First-principles data

a-Si3N4 (F: 4.3 nm⁻², NH: 4.3 nm⁻²), reaction Ru(tmm)(CO)3 → Ru(tmm)(CO)2* + CO (Ru(tmm)(CO)3 = tricarbonyl(trimethylenemethane)ruthenium), surface cell area 1.16 nm², p = 10 Pa by transition-state theory on r²SCAN+rVV10 (remark: this method missed its lab check on sticking probabilities; its edge-sharing tetrahedra may be unusually reactive; one patch of a glass that a learned potential made; the slab has a lower form; with estimated vibrations) → log10(net TOF / s⁻¹) at 150 °C, without competing reactions -15.1, log10(net TOF / s⁻¹) at 250 °C, without competing reactions -12.2, log10(net TOF / s⁻¹) at 350 °C, without competing reactions -10.2, log10(net TOF / s⁻¹) at 450 °C, without competing reactions -8.7
amorphous TiO2 with 4.1 OH per 100 Å² of surface, reaction [C5H7O2]* + MoO2Cl2 → Cl* + [C5H7O2]MoO2Cl* at a full inhibitor layer of acetylacetone (enol) (bound by Hacac + OH* → C5H7O2* + H2O; 2.0 per nm²), less one molecule per cell,, surface cell area 1.46 nm², p = 10 Pa by transition-state theory on rev-vdW-DF2//r²SCAN+rVV10 (remark: not checked against measurements; one patch of a glass that a learned potential made; the product can fall back, so it assumes a further step that takes 1 s; with estimated vibrations) → log10(net TOF / s⁻¹) at 250 °C, without competing reactions -7.3, log10(net TOF / s⁻¹) at 400 °C, without competing reactions -8.6, log10(net TOF / s⁻¹) at 550 °C, without competing reactions -9.5